DFT results

Crystal	Case	Functional	Remark	Result
amorphous HfO2 film surface with an areal OH density of 6.7/nm²	reaction O-H* + Hf(NMe2)4 → O-Hf(NMe2)3* + HNMe2 (Hf(NMe2)4 = tetrakis(dimethylamido)hafnium) at a full inhibitor layer of (3-aminopropyl)triethoxysilane (bound by APTES + H* → SiC7H18NO2* + C2H6O; 1.7 per nm²), 1.19 nm² cell, gas at 10 Pa	transition-state theory on rev-vdW-DF2//r2SCAN+rVV10	not checked against measurements; from a constrained structure, not a true saddle; one patch of a glass that a learned potential made; the separated products may be too high; the true top may be higher; with estimated vibrations	log10 of the net rate per site in s⁻¹ at 150 °C, for this reaction in the absence of competing ones -17.4; log10 of the net rate per site in s⁻¹ at 250 °C, for this reaction in the absence of competing ones -15.1; log10 of the net rate per site in s⁻¹ at 350 °C, for this reaction in the absence of competing ones -13.5
amorphous MoO3 with 4.1 OH per nm² (a model of molybdenum's native oxide), carrying the product of O-H* + MoO2(acac)2 → O-MoO2(acac)* + Hacac	reaction MoO2(acac)* + H2 → (MoO2(acac)·H2)* (with its H-H bond parted), 1.46 nm² cell	HSE06-D3(BJ)//r2SCAN+rVV10	not checked against measurements; one patch of a glass that a learned potential made; the precursor's own reaction is doubtful	ΔE_rxn (separated reactants → adsorbed products) -0.88 eV
hydroxylated α-cristobalite SiO2(101) (4.9 single silanols/nm²)	reaction O-H* + RuCp2 → O-Ru(C5H5)* + CpH (RuCp2 = bis(cyclopentadienyl)ruthenium), 1.63 nm² cell, gas at 10 Pa	transition-state theory on HSE06-D3(BJ)//r2SCAN+rVV10	r2SCAN+rVV10 missed its lab check on sticking probabilities	activation energy for reaction out of the adsorbed state from the Arrhenius equation at 250 °C 2.03 eV; log10 k_fwd (k_fwd in s⁻¹, adsorbed reactant) at 250 °C -7.0; log10(k_rev/s⁻¹) at 250 °C 8.0; log10(forward TOF / s⁻¹) at 250 °C, without the back reaction -12.0
clean W(110) surface	H2O adsorbed on a full inhibitor layer of (dimethylamino)dimethyl(octyl)silane (bound by SiMe2(nOct)(NMe2) → SiC11H26N* + CH3*; 1.3 per nm²), 1.48 nm² cell	r2SCAN+rVV10	-	change in surface dipole moment per simulation cell upon adsorption (positive when its positive end faces outward) 0.02 e Å; Δφ on adsorption -0.02 eV; zero-point energy correction to the adsorption energy 0.07 eV; harmonic-limit adsorption entropy at 250 °C, 1 bar -141 J/(mol K)
NH2/H-terminated Si(100)-(2×1) (one of each per dimer, all NH2 on the same side of the dimer row)	reaction MoCl5 → MoCl5* (in which the surface's Si-Si bond parts), 1.18 nm² cell, gas at 10 Pa	transition-state theory on HSE06-D3(BJ)//r2SCAN+rVV10	r2SCAN+rVV10 missed its lab check on sticking probabilities; includes a rearrangement of the surface; its electronic state is in doubt; the adsorbed molecule has a nearly broken bond; with estimated vibrations	log10 k_fwd (k_fwd in s⁻¹, adsorbed reactant) at 250 °C -7.3
bare Cu(111)	reaction Ru(EtCp)2 → Ru(EtCp)* + EtCp* (Ru(EtCp)2 = bis(ethylcyclopentadienyl)ruthenium) at a full inhibitor layer of 1-hexene (bound by BuCHCH2 → C6H11* + ½ H2; 2.7 per nm²), less one molecule per cell,, 1.48 nm² cell, gas at 10 Pa	transition-state theory on optB88-vdW//r2SCAN+rVV10	not checked against measurements; from a constrained structure, not a true saddle; the inhibitors move aside, over an unknown barrier; the product can fall back, so it assumes a further step that takes 1 s; with estimated vibrations	log10 of the net rate per site in s⁻¹ at 150 °C, for this reaction in the absence of competing ones -21.8; log10 of the net rate per site in s⁻¹ at 250 °C, for this reaction in the absence of competing ones -18.9; log10 of the net rate per site in s⁻¹ at 350 °C, for this reaction in the absence of competing ones -17.9
bare Co(0001)	(1,3-cyclohexadiene)(p-cymene)ruthenium adsorbed, 1.47 nm² cell	optB88-vdW//r2SCAN+rVV10	not checked against measurements; a lower, reacted state exists	ΔE_ads for the molecularly adsorbed state (negative = stable) -1.21 eV
amorphous Al2O3 film surface with an areal OH density of 7.2/nm²	reaction C5H7O2* + H2O → Hacac + OH* at a full inhibitor layer of acetylacetone (enol) (bound by Hacac + OH* → C5H7O2* + H2O; 3.6 per nm²), 1.11 nm² cell, gas at 10 Pa	transition-state theory on rev-vdW-DF2//r2SCAN+rVV10	r2SCAN+rVV10 missed its lab check on layers' densities and losses; one patch of a glass that a learned potential made; the slab has a lower form; the top comes before the co-reactant splits	activation energy for reaction out of the adsorbed state from the Arrhenius equation at 250 °C 1.33 eV; log10 k_fwd (k_fwd in s⁻¹, adsorbed reactant) at 250 °C 0.6; log10(k_rev/s⁻¹) at 250 °C 12.2; log10 of the reactive uptake coefficient at 250 °C -8.9
clean Ru(0001) surface	reaction CH3S* + H2O → MeSH + OH* at a full inhibitor layer of methanethiol (bound by MeSH → CH3S* + ½ H2; 6.3 per nm²), 1.57 nm² cell	r2SCAN+rVV10	this method missed its lab check on layers' densities and losses	ΔE_rxn (separated reactants → adsorbed products) 0.43 eV; reaction energy from the separated reactants to the separated products 1.63 eV; annealed-surface reaction energy, separated reactants to separated products 1.33 eV; reaction energy for desorption of the gaseous product 1.21 eV
amorphous Si3N4 surface with 4.3 NH2 nm⁻² and 4.3 NH nm⁻²	reaction N-H* + Hf(NMe2)4 → N-Hf(NMe2)3* + HNMe2 (Hf(NMe2)4 = tetrakis(dimethylamido)hafnium) at a full inhibitor layer of (3-aminopropyl)triethoxysilane (bound by APTES → SiC9H22NO3* + H*; 1.7 per nm²), less one molecule per cell,, 1.16 nm² cell	r2SCAN+rVV10	not checked against measurements; its edge-sharing tetrahedra may be unusually reactive; one patch of a glass that a learned potential made; the slab has a lower form	apparent barrier (transition state vs. separated reactants) -0.76 eV; activation energy Ea referenced to the adsorbed state 0.32 eV; ETS(inhibited) − ETS(uninhibited), each at its best site 0.15 eV; ΔE_rxn (separated reactants → adsorbed products) -0.91 eV; reaction energy from the separated reactants to the separated products -1.10 eV
Cl/Si0.5Ge0.5(100)-(2×1) (two Cl per dimer, one on each atom)	SiCl4 adsorbed, 1.22 nm² cell, gas at 10 Pa	transition-state theory on r2SCAN+rVV10	not checked against measurements; one random arrangement of the alloy	log10 of the fractional coverage of physisorbed or chemisorbed intact molecules in equilibrium with the gas at 250 °C, not counting reactions -9.7
bare TiN(100)	reaction RuO4 → RuO3* + O* at a full inhibitor layer of diethyl sulfide (bound by Et2S → C2H5S* + C2H5*; 2.2 per nm²), less one molecule per cell,, 1.78 nm² cell	r2SCAN+rVV10	not checked against measurements; other bonds change too	ΔE_rxn (separated reactants → adsorbed products) -8.06 eV
bare Mo(110)	MoCl5 adsorbed on a full inhibitor layer of iodoethane (bound by EtI → C2H5* + I*; 2.6 per nm²), less one molecule per cell,, 1.54 nm² cell, gas at 10 Pa	transition-state theory on optB88-vdW//r2SCAN+rVV10	not checked against measurements; the inhibitors move aside, over an unknown barrier; with estimated vibrations	log10 of the fractional coverage of physisorbed or chemisorbed intact molecules in equilibrium with the gas at 400 °C, not counting reactions 0.0